Compound  Symmetry  measured  Theory  Remark  net spin moment [Bohr magnetons per atom]
Cu12Sb4S13  I-43m  -  optB88-vdW  -  0.00
Ir3Ge7-type trimolybdenum heptaantimonide  -  -  r2SCANh  -  0.00
Th3P4-type La3Se4  -  -  r2SCAN+rVV10  -  0.00
barium manganese trioxide  P63mc, no. 186  -  MS2  in its own antiferromagnetic order  0.00
tetragonal uranium disilicide  -  -  PBE0  in its own antiferromagnetic order  0.00
Al20LaV2  Fd-3m, no. 227  -  RPBE  -  0.00
alpha-manganese monosulfide  Fm-3m, no. 225  -  AM05  in its own antiferromagnetic order  0.00
dicalcium cuprate  Immm, no. 71  -  r2SCAN0  in its own antiferromagnetic order  0.00
FeCr2O4  Fd-3m  saturation moment per atom = 0.11 μB (spinel)  HSEsol  in its own antiferromagnetic order  0.00
thulium nickel borocarbide  I4/mmm, no. 139  -  PBE  4f moments left out  0.00
cerium mononitride  Fm-3m, no. 225  -  optB88-vdW  -  0.22
Th2S3  Pnma  -  r2SCAN  -  0.06
hexagonal niobium disilicide  -  -  r2SCAN+rVV10  -  0.00
Td-tungsten telluride  -  -  HSE06  -  0.00
Ba2GdInSe5  Cmc21  -  rVV10  in its own antiferromagnetic order  0.00
B2 YIr  Pm-3m  -  r2SCAN+rVV10  in its own antiferromagnetic order  0.00